Calculated properties

At the rev-vdW-DF2 level, the reaction SiClF3* → SiClF2* + F* on Ni/Si-terminated NiSi(111) (remark: the saddle is mainly another motion than the bond's breaking) shows a TS Si···F distance (bond cleavage) of 1.69 Å, an imaginary frequency of the transition state (magnitude, rigid slab) of 68 1/cm, a transition-state net Bader charge of the adsorbate of -0.41 e and a change in forward activation energy on including zero-point energy of -0.04 eV. At the rev-vdW-DF2 level, the reaction SiFN(CH3)2* → SiN(CH3)2* + F* on Ru/Si-terminated CsCl-type RuSi(110) shows a TS Si···F distance (bond cleavage) of 2.07 Å, an imaginary frequency of the transition state (magnitude, rigid slab) of 100 1/cm, a transition-state net Bader charge of the adsorbate of -0.08 e and a change in forward activation energy on including zero-point energy of -0.05 eV. According to rev-vdW-DF2, the dissociation of adsorbed SiF₃ into adsorbed SiF₂ and F on Si/Ti-terminated C54 TiSi₂(131) (a < b < c setting) has a TS Si···F distance (bond cleavage) of 2.19 Å, an imaginary frequency of the transition state (magnitude, rigid slab) of 168 1/cm, a transition-state net Bader charge of the adsorbate of -0.79 e and a change in forward activation energy on including zero-point energy of -0.02 eV.